DFT results

crystal  space group  system  theory  μn in the cell [cm2/V·s]  hole drift mobility in the PV cell [cm2/V·s]
MgGeP₂  Pna2₁  light: 450, lifetime: 1, gap: HSE06, bands: semilocal  AMSET (on r2SCAN's bands)  101.4  192.0